Calculated properties

crystal; symmetry; functional; result
MnVO3; Cmcm; r2SCAN+U; "electron density of states mass 2.7 m_e; effective density of conduction states at 300 K 1.1e+20 per cm³; distance to the next conduction band of its spin 0.00 eV; distance to the conduction bottom of the other spin 0.64 eV; hole mass 5.5 m_e; hole density of states mass 9.9 m_e"
orthorhombic Ba₂GaSbS₅; Cmc2₁, orthorhombic; r2SCAN+rVV10; energy of formation -1.48 eV/atom
monoclinic Sr₃B₂S₆; C2/m, monoclinic; r2SCAN; "hole mass (along a) 0.41 m_e; hole mass (along b) 0.49 m_e"
La5SiBi2; Pnma; r2SCAN+rVV10; "mean Bader basin volume (La) 27.8 Å³; mean Bader basin volume (Si) 34.8 Å³; mean Bader basin volume (Bi) 43.5 Å³"